Within r²SCAN, HfZr2Ru5Si2 (hafnium zirconium ruthenium silicide) (P4/mbm) is found to have an interband ε2 (3 eV) of 21 and an interband ε2 (5 eV) of 14.
Within r²SCAN, the Mg-Ag-Ga compound Mg3Ag3Ga8 (Immm) is found to have an interband ε2 (3 eV) of 16 and an interband ε2 (5 eV) of 3.6.